1. O-Mo(NMe2)3* on amorphous HfO₂ (6.7 OH nm⁻²) formed from Mo(NMe2)4 and O-H* by HNMe2 elimination, H2 adsorbed, slab cell with a surface area of 1.19 nm²: optB88-vdW//r²SCAN+rVV10 (remark: not checked against measurements; one patch of a glass that a learned potential made; the precursor's own reaction is doubtful) non-dissociative adsorption energy (negative if bound) -0.12 eV